We ran MACE-MPA-0 (machine-learned potential) on intermetallic Co3Ag3Al2 (space group Fmmm) and found that its lowest optical phonon frequency at Γ (imaginary shown as negative) is -76.84 cm^-1.
When intermetallic RuCu2Al6 (space group Cmcm) is calculated with PBE, the mean atomic volume is 16.6 Å^3/atom.